Simulation summary

Q: What does a learned potential, harmonic, on a structure that the potential relaxed and DFT didn't give for Hg<sub>6</sub>K<sub>2</sub>Te<sub>3</sub>S<sub>4</sub> (P-42<sub>1</sub>m, tetragonal) (element: K)?
A: The minimum optical mode frequency at Γ from a machine-learning force field (MLFF, imaginary modes negative) is -7 cm⁻¹, the ω<sub>max</sub>(Γ) (MLIP, no LO-TO splitting) is 279 cm⁻¹, the minimum phonon frequency over cell-doubling q-points with a machine-learned interatomic potential (negative values denote imaginary frequencies) is 4 cm⁻¹, the frequency of the most unstable phonon mode with a machine-learned interatomic potential (negative, or 0 if all modes are stable) is -7 cm⁻¹ and the highest phonon wavenumber calculated with a machine-learning force field is 282 cm⁻¹.

Q: What does r²SCAN+rVV10 give for PdBeLiBr<sub>5</sub> (P2<sub>1</sub>/m, monoclinic)?
A: The net magnetic moment μ is 0.0 Bohr magnetons per atom.